Compound & Symmetry & Theory & Average volume of yttrium atoms by Bader partitioning [Å^3] & Average volume of copper atoms by Bader partitioning [Å^3] & Average volume of silver atoms by Bader partitioning [Å^3] \\
\hline
orthorhombic Y₆Cu₂Ag & No. 71 & r2SCAN & 22.5 & 28.2 & 41.1 \\